gaseous SiMe3(OH), name: hydroxytrimethylsilane by ωB97X-D3(BJ) → zero-point energy EZP 3.406 eV
gaseous Si(SiMe3)F2⁺, singlet, cation of: difluoro(trimethylsilyl)silicon by ωB97X-D3(BJ) → zero-point energy EZP 3.223 eV
gaseous WF5(NH2)⁺, doublet, cation of: amidopentafluorotungsten by ωB97X-D3(BJ) → zero-point energy EZP 1.009 eV
gaseous SnFCl2⁻, singlet, anion of: dichlorofluorotin by ωB97X-D3(BJ) → zero-point energy EZP 0.092 eV
gaseous NiHCl⁺, doublet, rearranged, cation of: chlorohydridonickel by ωB97X-D3(BJ) → zero-point energy EZP 0.229 eV
gaseous Li(OAc)⁺, doublet, cation of: (acetato)lithium by ωB97X-D3(BJ) → zero-point energy EZP 1.344 eV, maximum harmonic wavenumber ν̃_max 3196 cm^-1
gaseous MgCp(SMe)⁻, doublet, anion of: (cyclopentadienyl)(methanethiolato)magnesium by ωB97X-D3(BJ) → zero-point energy EZP 3.314 eV
gaseous BiPh2⁺, singlet, cation of: diphenylbismuth by ωB97X-D3(BJ) → zero-point energy EZP 4.975 eV
gaseous AlCpCl⁺, singlet, cation of: chloro(cyclopentadienyl)aluminium by ωB97X-D3(BJ) → zero-point energy EZP 2.381 eV
gaseous Al(OH), name: hydroxoaluminium by ωB97X-D3(BJ) → zero-point energy EZP 0.314 eV
gaseous TeH(NHMe)⁺, doublet, cation of: hydrido(methylamido)tellurium by ωB97X-D3(BJ) → zero-point energy EZP 1.664 eV, lowest harmonic frequency 94 cm^-1, maximum harmonic wavenumber ν̃_max 3597 cm^-1
gaseous SiMeCl, name: chloro(methyl)silicon by ωB97X-D3(BJ) → zero-point energy EZP 1.013 eV, lowest harmonic frequency 96 cm^-1, maximum harmonic wavenumber ν̃_max 3143 cm^-1